First-principles data

With harmonic transition-state theory on r2SCAN+rVV10//rev-vdW-DF2, we obtain for the bond scission of adsorbed HCOOH that gives COOH* and H* on molybdenum (111) (remark: the same calculation in rev-vdW-DF2 missed its lab check on barriers) a log10 of the rate constant of the forward reaction in s⁻¹ at 200 °C of 9.9, a log10 of the rate constant of the forward reaction in s⁻¹ at 300 °C of 10.4, a log10 of the rate constant of the forward reaction in s⁻¹ at 400 °C of 10.7, a log10 of the reverse rate coefficient in s⁻¹ per surface site at 300 °C, for unit coverages of the reacting species of 5.5 and a log₁₀ of the surface reaction probability per collision from the gas phase at 300 °C of 0.0.

With harmonic transition-state theory on rev-vdW-DF2, we obtain for the reaction Ru(dmpd)2* + H* → Ru(dmpd)* + Hdmpd* on Ru(0001) precovered with 5.0 H per nm² (1.59 nm² cell, Hdmpd: 2,4-dimethyl-1,3-pentadiene, dmpd: 2,4-dimethylpentadienyl) (remark: this method missed its lab check on clean surfaces' barriers; the search may have missed a lower arrangement of the layer; the barrier may be too low, as DFT didn't follow the whole path; DFT didn't follow the whole path; may be too fast, as any rise to the separated fragments isn't counted) a common logarithm of the rate constant of the forward reaction in s⁻¹ per site, at 200 °C and unit coverages of 5.2, a common logarithm of the rate constant of the forward reaction in s⁻¹ per site, at 300 °C and unit coverages of 6.6 and a common logarithm of the rate constant of the forward reaction in s⁻¹ per site, at 400 °C and unit coverages of 7.7.